crystal; symmetry; method; theoretical band gap Eg [eV]
monoclinic Ge(PO4)(OH); P2_1/c, No. 14; DFT-HSE06; 5.6